DFT results

r2SCAN gives Ti2CoNiGe2 (Pmc2_1) a bulk modulus B_0 of 175 GPa.